CsRbHfCl6 [P-31c] / r2SCAN+rVV10 / Cs 5p electron count per atom (filled states) 6.0 / centre of gravity of the occupied Cs 5p states with respect to the top of the valence band -5.95 eV / Rb 4p electron count per atom (filled states) 6.0 / centre of gravity of the occupied Rb 4p states with respect to the top of the valence band -8.49 eV / Hf 5d electron count per atom (filled states) 2.4 / Cl 3p electron count per atom (filled states) 5.5
AsLi2RbSe4 [I-42m, tetragonal] / r2SCAN+rVV10 / Rb 4p electron count per atom (filled states) 6.0 / centre of gravity of the occupied Rb 4p states with respect to the top of the valence band -9.76 eV / As 4s electron count per atom (filled states) 1.5 / centre of gravity of the occupied As 4s states with respect to the top of the valence band -12.16 eV / As 4p electron count per atom (filled states) 2.8 / Se 4p electron count per atom (filled states) 4.8